| Formula | System | Method | Remark | Result |
|---|---|---|---|---|
| interstitial Pd atom in amorphous hydrogenated silicon nitride, a-SiN:H, containing 20 at.% H | +1 charge state, Fermi level at the middle of the gap, averaged over supercells using the most stable site in each | PBEsol on r2SCAN geometries | not checked against measurements; the glass is a bond-switching model | solution energy (against bulk Pd) 2.14 eV; solution energy (against a free Pd atom) -2.30 eV |
| gaseous Mo(CNMe) | name: (methyl isocyanide)molybdenum | G0W0@ωB97X-D3(BJ)//ωB97X-D3(BJ) | not checked against measurements; a ground state's spin is unsure | binding energy of occupied level 1 (counted from the highest, with levels of like energy grouped) 6.3 eV; binding energy of occupied level 2 (counted from the highest, with levels of like energy grouped) 7.2 eV; binding energy of occupied level 3 (counted from the highest, with levels of like energy grouped) 7.7 eV; binding energy of occupied level 4 (counted from the highest, with levels of like energy grouped) 7.9 eV; binding energy of occupied level 5 (counted from the highest, with levels of like energy grouped) 10.9 eV; binding energy of occupied level 6 (counted from the highest, with levels of like energy grouped) 10.9 eV |